Computed values

compound  symmetry  case  method  remark  result
β-silicon nitride  -  uniaxial [0001] strain of +1%, laterally clamped  CHGNet 0.3.0+D3(BJ) (machine-learned potential)  -  strain-induced change in total energy 1.378 meV per atom; applied uniaxial stress (σ > 0 for tension) 3.944 GPa
zinc blende aluminum phosphide  -  +1.5% [001] uniaxial strain  PET-MAD-S 1.6+D3(BJ) (machine-learned potential)  -  strain-induced change in total energy 1.322 meV per atom; applied uniaxial stress (σ > 0 for tension) 1.368 GPa
AuCuSn₂  P-3m1, trigonal  uniaxial [1-100] strain of -4.5%, laterally clamped  PBE  doubtful  strain-induced change in total energy 15.22 meV per atom
Pt3Pd  Cmmm  +0.5% uniaxial strain along [100]  CHGNet 0.3.0 (machine-learned potential)  -  strain-induced change in total energy 0.103 meV per atom; applied uniaxial stress (σ > 0 for tension) 0.392 GPa
GeSiO₄  P2₁/c, monoclinic  +1% [100] uniaxial strain  rigid-ion Morse (force field)  -  strain-induced change in total energy 1.052 meV per atom; applied uniaxial stress (σ > 0 for tension) 3.564 GPa
HfNb₂TiO₈  Cmm2, orthorhombic  -3% [001] uniaxial strain  PBEsol  -  strain-induced change in total energy 9.075 meV per atom; applied uniaxial stress (σ > 0 for tension) -7.696 GPa
wurtzite SiGe  P6₃mc, hexagonal  (10-10) plane strained biaxially by +0.8%  PBE  -  strain-induced change in total energy 1.548 meV per atom; mean in-plane normal stress in the tension-positive convention 1.387 GPa
InGa₂AlO₆  R3, rhombohedral  (0001) plane strained biaxially by -0.5%  MACE-MPA-0 (machine-learned potential)  -  strain-induced change in total energy 0.608 meV per atom; mean in-plane normal stress in the tension-positive convention -1.957 GPa
Sn₅Ge₁₁  Pmm2, orthorhombic  (010) plane strained biaxially by +0.75%  MACE-MPA-0 (machine-learned potential)  -  strain-induced change in total energy 0.860 meV per atom; mean in-plane normal stress in the tension-positive convention 0.691 GPa
CdZn2S3  Imm2  +1% biaxial strain in the (100) plane, other dimensions held  PBEsol  -  strain-induced change in total energy 2.477 meV per atom; mean in-plane normal stress in the tension-positive convention 1.673 GPa
Ge3Si13  Cm  -1% uniaxial strain along [100]  SevenNet-0 (machine-learned potential)  -  strain-induced change in total energy 0.786 meV per atom; applied uniaxial stress (σ > 0 for tension) -1.195 GPa
MoTeSe  R3m, rhombohedral  +3% (0001) biaxial strain, out-of-plane dimension fixed  optB88-vdW  -  strain-induced change in total energy 22.53 meV per atom; mean in-plane normal stress in the tension-positive convention 4.705 GPa
BiCoS₃  P4mm, tetragonal  uniaxial [001] strain of +2%, laterally clamped  PET-OMat-S (machine-learned potential)  doubtful: it relaxed to a cell whose proportions differ from the given one's by over 8%  strain-induced change in total energy 1.417 meV per atom; applied uniaxial stress (σ > 0 for tension) 1.122 GPa
GeSb₂S₄  R3m, rhombohedral  +4.5% [11-20] uniaxial strain  rev-vdW-DF2  -  strain-induced change in total energy 9.026 meV per atom; applied uniaxial stress (σ > 0 for tension) 2.805 GPa
CdZnO₂  P-4m2, tetragonal  (001) plane strained biaxially by -1.2%  LDA  -  strain-induced change in total energy 0.782 meV per atom; mean in-plane normal stress in the tension-positive convention -0.783 GPa
Sn₃SiO₈  P2, monoclinic  +3% [100] uniaxial strain  PET-OMat-S (machine-learned potential)  -  strain-induced change in total energy 5.618 meV per atom; applied uniaxial stress (σ > 0 for tension) 5.542 GPa
In₈P₃As₂Sb₃  Pm, monoclinic  (100) plane strained biaxially by -1.5%  PBEsol  -  strain-induced change in total energy 4.622 meV per atom; mean in-plane normal stress in the tension-positive convention -1.699 GPa
PZT 50/50 (Pb₂ZrTiO₆)  I4mm, tetragonal  -2.4% (001) biaxial strain, out-of-plane dimension fixed  PBEsol  -  strain-induced change in total energy 18.27 meV per atom; mean in-plane normal stress in the tension-positive convention -9.743 GPa
hcp Li  P63/mmc  +3.6% shear strain between [11-20] and [1-100]  PET-OMat-S (machine-learned potential)  -  strain-induced change in total energy 0.082 meV per atom; shear stress 0.044 GPa
titanium dioxide (TiO₂)  P3₁21, trigonal  -0.8% [1-100] uniaxial strain  MACE-MPA-0 (machine-learned potential)  -  strain-induced change in total energy 0.163 meV per atom; applied uniaxial stress (σ > 0 for tension) -0.333 GPa
zirconium disulfide (ZrS₂)  -  two-dimensional crystal, uniaxial strain εxx = -1.5%, x ∥ shortest lattice vector  LDA  -  strain-induced change in total energy 2.424 meV per atom; in-plane uniaxial stress (+ tensile, − compressive) -1.233 N/m
wurtzite MgTe  P63mc  +1.5% biaxial strain in the (0001) plane  MACE-MPA-0+D3(BJ) (machine-learned potential)  -  strain-induced change in total energy 3.165 meV per atom; mean in-plane normal stress in the tension-positive convention 0.993 GPa
InAl₂As₃  C222, orthorhombic  +1.6% [010] uniaxial strain  PBEsol  -  strain-induced change in total energy 1.205 meV per atom; applied uniaxial stress (σ > 0 for tension) 1.039 GPa
Pt₂GaSb  Pmn2₁, orthorhombic  (001) plane strained biaxially by +2.4%  PET-OMAD-S (machine-learned potential)  -  strain-induced change in total energy 10.27 meV per atom; mean in-plane normal stress in the tension-positive convention 3.777 GPa